{"formula": "Pd₂MgCa₂", "sg": "Immm, No. 71", "case": "r2SCAN structure, axes a < b < c", "xc": "LAK", "Sharvin conductance per unit area through the (111) plane [×10¹⁵ S/m²]": 0.555}
{"formula": "Heusler AlHfCu₂", "sg": "Fm3̄m, No. 225", "case": "r2SCAN structure", "xc": "LAK", "Sharvin conductance per unit area through the (001) plane [×10¹⁵ S/m²]": 0.582, "Sharvin conductance per unit area through the (110) plane [×10¹⁵ S/m²]": 0.624, "Sharvin conductance per unit area through the (111) plane [×10¹⁵ S/m²]": 0.669}